We ran r2SCAN shifted to the HSE06 gap on CsYP2O7 (P21/c) and found that its refractive index at 589 nm (at 22° from a) is 1.58, its refractive index at 589 nm (along b) is 1.60 and its refractive index at 589 nm (at 37° from c) is 1.60.

We ran r2SCAN shifted to the HSE06 gap on Ba3O2(PO4) (Cm) and found that its refractive index at 589 nm (along a) is 1.73, its refractive index at 589 nm (along b) is 1.76 and its refractive index at 589 nm (perpendicular to the ab plane) is 2.70.

When TmMo2O7F (P2/c) is calculated with r2SCAN shifted to the HSE06 gap, the refractive index at 589 nm (at 9° from a) is 2.09, the refractive index at 589 nm (along b) is 2.10 and the refractive index at 589 nm (nearly perpendicular to the ab plane) is 2.12.

We ran r2SCAN+rVV10 shifted to the HSE06 gap on Fr2Ag2HfSe4 (C222) and found that its refractive index at 589 nm (along a) is 2.44, its refractive index at 589 nm (along b) is 2.38 and its refractive index at 589 nm (along c) is 2.43.

When K3TlCl4 (I4/mmm) is calculated with r2SCAN shifted to the HSE06 gap + SOC, the refractive index at 589 nm (across c) is 1.78 and the refractive index at 589 nm (along c) is 1.73.

We ran r2SCAN+rVV10 shifted to the HSE06 gap on RbBrCl (I4/mmm) and found that its refractive index at 589 nm (across c) is 1.58 and its refractive index at 589 nm (along c) is 2.87.

When BaCuTeF (P4/nmm) is calculated with r2SCAN shifted to the HSE06 gap, the refractive index at 589 nm (across c) is 2.75 and the refractive index at 589 nm (along c) is 2.48.

When SrSc(PO4)2 (C2/m) is calculated with r2SCAN shifted to the HSE06 gap, the refractive index at 589 nm (along b) is 1.70, the refractive index at 589 nm (at 24° from c) is 1.70 and the refractive index at 589 nm (at 30° from a) is 2.53.